First-principles data

Q: What does optPBE-vdW give for ZnAlNSe in R3m?
A: The formation energy is -0.65 eV per atom.

Task: estimate the r2SCAN result for cubic Nb6MnTl in Pm-3.
Answer: density of states within about 0.2 eV of the Fermi level 0.653 states/eV per atom, shear modulus (Hill average) 73.38 GPa, Young's modulus (Hill average) 194.3 GPa, elastic constant C11 347.2 GPa, elastic constant C12 102.6 GPa and elastic constant C44 51.45 GPa

Task: estimate the r2SCAN result for rhombohedral B2Al3P5 in R3m.
Answer: volume 16.9 Å³ per atom

Q: What does r2SCAN give for tetragonal AlAu5P in P4/mmm (remark: without LO-TO splitting)?
A: The highest zone-center phonon is 208 cm⁻¹.

Q: What does r2SCAN give for cubic ordered Mg0.5Zn0.5Sc2Se4 in F-43m?
A: The volume is 24.4 Å³ per atom.

Q: What does WC give for trigonal Mg3Hg3Se4Te2 in P3m1 (at 2 GPa)?
A: The volume is 28.8 Å³ per atom.

Task: estimate the r2SCAN+rVV10 result for SbMnSe5 in P21/m.
Answer: formation energy -0.30 eV per atom

Task: estimate the N12-SX result for trigonal MgCeRu2P2 in P-3m1.
Answer: computed band gap 0.00 eV

Q: What does PBEsol give for cubic Co3Ge in Pm-3m?
A: The volume is 10.9 Å³ per atom.

Task: estimate the PBEsol result for tetragonal ordered Zr0.5Ti0.5O2 in I41md (at 6 GPa).
Answer: change in volume -2.651 %

Q: What does PET-OMat-S (machine-learned potential) give for B1 TlCl (+2% biaxial (110) strain at constant perpendicular cell length) (remark: without LO-TO splitting)?
A: The highest zone-center phonon is 51 cm⁻¹.
Measurements on unstrained TlCl (Pm-3m) find a zone-centre TO phonon of 63 cm⁻¹ (infrared reflectivity oscillator fit).

Task: estimate the MS1 result for rhombohedral PbSrSTe in R3m.
Answer: hole mass (harmonic mean over directions) 0.851 m_e

Task: estimate the PET-OMat-S (machine-learned potential) result for orthorhombic RhCo3Ag2 in Amm2.
Answer: shear modulus (Hill average) 41.11 GPa, Young's modulus (Hill average) 112.7 GPa, Poisson's ratio (Hill average) 0.371, longitudinal speed of sound in a polycrystal 4.499 km/s, transverse speed of sound in a polycrystal 2.037 km/s and elastic Debye temperature 284.8 K

Q: What does AM05 give for FeIr2Zn in R-3m (spins up-up-down-down)?
A: The largest spin moment on one atom is 2.486 μB.

Q: What does SG4 give for KTaSe2 in P63/mmc?
A: The electron effective mass is 0.65 electron masses.

Q: What does PBEsol give for tetragonal Pt3AgCd2 in P4/mmm?
A: The elastic constant C33 is 217.9 GPa, the elastic constant C44 is 75.49 GPa, the Poisson's ratio (Hill average) is 0.358, the longitudinal speed of sound in a polycrystal is 4.022 km/s, the transverse speed of sound in a polycrystal is 1.893 km/s and the elastic Debye temperature is 249.9 K.

Q: What does HSE06 give for monoclinic Cs2InSb in P21/m (ε_[010] = +1%, uniaxial)?
A: The lattice constant a is 7.894 Å, the lattice constant b is 4.712 Å, the lattice constant c is 11.37 Å, the density is 4.149 g/cm³, the mean distance to the nearest neighbour is 3.436 Å and the shortest distance from In to its first shell of neighbours is 2.942 Å.

Q: What does LDA give for CuBiO2 in Pma2 (at 5 GPa)?
A: The computed band gap is 0.00 eV.

Q: What does LDA give for Mn3Pt5 in P4/mmm (remark: not the ground state)?
A: The magnetic moment is 1.50 μB per atom.

Q: What does PBEsol+DMFT give for L10 TiIr (under +5.4% shear between [001] and [100])?
A: The largest lasting moment of a d shell in the paramagnet is 0.150 μB, the largest instantaneous moment of a d shell is 1.572 μB and the mass enhancement of the quasiparticles is 1.127.

Task: estimate the PBEsol result for trigonal ordered Hg0.25Cd0.75S0.875Se0.125 in P3m1 (remark: doubtful: the gap is so narrow that the bands may be inverted).
Answer: electron effective mass 0.06 electron masses

Task: estimate the r2SCAN result for 1T-PdSe2 in P-3m1 (initial structure: 1T (octahedral)) (remark: doubtful: it includes the strain energy of another functional's geometry).
Answer: energy relative to the Pnnm structure -31.83 meV/atom

Q: What does MVS give for triclinic BaAuF5 in P-1 (remark: doubtful)?
A: The hole mass (harmonic mean over directions) is 1.095 m_e.

Q: What does SevenNet-l3i5 (machine-learned potential) give for UPS in P4/nmm?
A: The formation energy is -1.18 eV per atom.

Q: What does PBEsol give for monoclinic Ba2Zn2Pb in C2/c?
A: The density of states within about 0.2 eV of the Fermi level is 0.685 states/eV per atom, the shear modulus (Hill average) is 13.63 GPa, the Young's modulus (Hill average) is 35.57 GPa, the Poisson's ratio (Hill average) is 0.305, the longitudinal speed of sound in a polycrystal is 2.684 km/s and the transverse speed of sound in a polycrystal is 1.421 km/s.

Task: estimate the r2SCAN result for B5P2AsSb2 in P1 (P1 order with 56% unlike pairs).
Answer: electron effective mass 0.29 electron masses

Q: What does PBEsol give for trigonal Ga3AlNAs3 in P3m1?
A: The bulk modulus is 79 GPa.

Task: estimate the MACE-MPA-0 (machine-learned potential) result for Sc2GeTe in P-3m1.
Answer: bulk modulus 62 GPa

Task: estimate the TASK result for 6R-TaS2 in R3m.
Answer: density of states within about 0.2 eV of the Fermi level 0.519 states/eV per atom

Q: What does DD-RSH-CAM give for GeSiO3 in P2/c (on the lattice of SnSiO3)?
A: The computed band gap is 5.77 eV.

Q: What does r2SCAN give for rhombohedral ordered In0.2Ga0.2Al0.6P in R3m (biaxial ε_∥ = +1.2%, (0001) plane)?
A: The lattice constant a is 3.971 Å, the lattice constant c is 47.93 Å, the density is 3.200 g/cm³, the mean distance to the nearest neighbour is 2.384 Å, the shortest distance from P to its first shell of neighbours is 2.351 Å and the longest distance from P to its first shell of neighbours is 2.548 Å.

Q: What does PBEsol+SOC give for monoclinic C4H8CuN2O4 in P21/c?
A: The magnetic moment is 0.05 μB per atom.